Simulation summary

gaseous Cr(CO)4(NH3)⁻, doublet, anion of: amminetetracarbonylchromium by ωB97X-D3(BJ) => θ_max(C–Cr–N) 170 degrees